First-principles data

interstitial H in amorphous In-Ga-O with an In/Ga atomic ratio of 1/2 (q = -1, d(H–Ga) = 1.54 Å, d_min(H···O) = 2.56 Å) was studied in r2SCAN meta-GGA (remark: a learned potential made the glass; this method's wavenumbers just missed their lab check), where its highest harmonic wavenumber of H equals 2017 cm-1 and its Bader charge of H equals -0.38 e.

Within LAK on r²SCAN geometries, an O atom (bonded to 2 In, 1 Ga and 1 Zn; to 1 In, 1 Ga and 1 Zn without the defect; 2.75 Å from the defect) at an O vacancy (charge 0; the missing O was bonded to 2 In and 1 Ga; nearest metals Ga at 1.6 Å, In at 1.7 Å, In at 2.2 Å, Zn at 2.7 Å and Ga at 2.7 Å) in amorphous mixed oxide of indium, gallium and zinc in the atomic proportions 1:3:2 (remark: such values missed their lab check; a learned potential made the glass) is found to have a quadrupole coupling C_Q of ¹⁷O of -1.40 MHz.

Within r²SCAN+rVV10, the band of the Sb-H stretch of SbH2 bonded to Si (2 modes per cell) at the reacting site after the step SbH3(g) → SbH2* + H* (at two bonded surface atoms (bare Si and bare Si)) on otherwise hydrogen-covered silicon (110) face (1.3 nm² surface cell) (remark: the product may have lower forms) is found to have a mean length of the stretching bonds of 1.722 Å and a Cartesian force constant between the bond's two atoms (along the bond) of 13.4 eV/Å².

SiCl4 adsorbed on dried amorphous SiO2, with strained, exposed Si and 1.4 free OH per nm² (coverage 0.69 per nm², reacted: split into SiCl3 (on O) and Cl (on Si), 1 Si-Cl bond opened) was studied in r²SCAN+rVV10 (remark: this method missed its lab check; one small patch, and a learned potential made the glass; the surface is metastable, as it has a lower form; other products may be lower), where its reactive adsorption energy from the gas (negative if exothermic) equals -3.35 eV.

Within harmonic transition-state theory on RPBE//rev-vdW-DF2, the reaction cyclo[CCH(O)CHCHCH]* → CCHCHCHCHO* on Rh(211) is found to have a log10 of the forward rate constant in s⁻¹ (200 °C) of 7.6, a log10 of the forward rate constant in s⁻¹ (300 °C) of 8.7, a log10 of the forward rate constant in s⁻¹ (400 °C) of 9.5 and a log10 of the backward rate constant in s⁻¹ (300 °C) of -1.9.

Within DFT (PBEsol), rutile TiO2–ZrO2 with (001) superlattice ordering (period: 2 + 1 cation planes, stress: 0, space group: C2/c, axes: ideal rutile, a ≤ b) (remark: the same calculation in PBEsol on the r2SCAN+rVV10 structure missed its lab check; the rutile cell can't hold a distortion that may lower it) is found to have an optical permittivity along a of 6.34, an optical permittivity along b of 6.34 and an optical permittivity along c of 7.35.

Within r²SCAN+rVV10, the etch step (*Ge)GeF3 + HF(g) → *GeH + GeF4(g) (HF breaking the last Ge-Ge back bond; once the site has reacted with 2 HF) on H-Ge(111) surface with each top Ge atom singly terminated (cell area 1.25 nm²) (remark: its k-points omit Γ, so the gap may be too wide) is found to have a calculated gap of the thin slab with its surface states (before the step) of 1.46 eV.

Sc-doped polar orthorhombic Hf0.5Zr0.5O2 (Pca2₁) with Sc on 6.25% of cation sites and charge-compensating vacancies on 1.56% of O sites ((001) film, 0% biaxial strain, Hf15Zr15Sc2O63 SQS cell, homogeneous polarization switching via the tetragonal phase) was studied in HSE06 on r²SCAN+rVV10 geometries, where its calculated band gap (at the transition state) equals 5.5 eV.

Within DFT (PBEsol), polar orthorhombic (Pca21) ZrO2 with Ca on 3.12% of the cation sites and compensating vacancies on 1.56% of the O sites ((001) film at -1% biaxial strain, one quasi-random Zr31CaO63 cell, single domain, axis 1 the long one and 3 along the polarization as counted from fluorite) (remark: not checked against measurements) is found to have a piezoelectric constant d33,f of a clamped film (along its normal) of -2.89 pm/V.

Within harmonic transition-state theory on optB88-vdW//rev-vdW-DF2, the reaction CH3* → CH2* + H* on Ni/Si-terminated NiSi(010) (axes b < a < c) (remark: the same calculation in rev-vdW-DF2 missed its lab check on barriers) is found to have a log10 of the forward rate constant in s⁻¹ (200 °C) of -2.2, a log10 of the forward rate constant in s⁻¹ (300 °C) of 0.3, a log10 of the forward rate constant in s⁻¹ (400 °C) of 2.2 and a log10 of the backward rate constant in s⁻¹ (300 °C, per site at unit coverages) of 0.0.

aqueous C10H18N2O8²⁺ (singlet, protonated at amine N ×2 and carboxyl O ×4; ligand, in any protonation state: ethylenediaminetetraacetate) was studied in B3LYP-D4/C-PCM with no outer waters, where its highest harmonic wavenumber equals 3685 cm-1.

Within PBE0-D3(BJ)/SMD//B3LYP-D4, the wet-etch step in which aqueous OH⁻ cleaves Si(OH)2F-H at the Si-H bond (plus 3 explicit H2O, etchant conc. 1 M, proceeding associatively) (remark: this method missed its lab check; the change with temperature is unreliable) is found to have a log10 of the Eyring rate per bond in s⁻¹ (80 °C, 1 mol/L of etchant) of 5.9.

Within HSE06 hybrid DFT, a near-interface Si dangling bond backed by three O, SiO2 on Si0.75Ge0.25(110) strained to Si (4.3 Å into the amorphous SiO2 from interface 2, total charge +1, reaction: Si-H + H on an anion → bare Si + H2) (remark: one path at one site in one model; this method missed its lab check) is found to have a forward barrier of 0.95 eV, a reverse barrier of 0.18 eV and a reaction energy (final less initial state) of 0.76 eV.

Within r²SCAN-D4//ωB97X-D3(BJ), the gas-phase ion-pair formation e⁻ + AsHEt → AsEt⁺ + H⁻ + e⁻ (remark: not checked against measurements) is found to have a thermochemical threshold energy at 0 K of 10.74 eV.

zinc blende Al0.67Sc0.33N with Si on 6.25% of the cation sites and compensating vacancies on 2.08% of the cation sites (stress-free, one quasi-random Al28Sc16Si3N48 cell) was studied in r2SCAN meta-GGA (remark: not checked against measurements), where its lattice constant a equals 4.530 Å.

Within HSE06 ΔSCF on r²SCAN+rVV10 geometries, a Cl atom (bonded to Al, and to Hf of the surface) of intact adsorbed AlCl3 on amorphous HfO2 surface with OH at an areal density of 6.7 nm⁻² (θ = 0.84 nm⁻²) (remark: its lab check passed, but had no case like this; one small patch, and a learned potential made the glass; a bond of the surface opens) is found to have a core-level Cl 2p3/2 binding energy (from the vacuum level of the adsorbate-free surface, calibrated to one measured line) of 203.77 eV.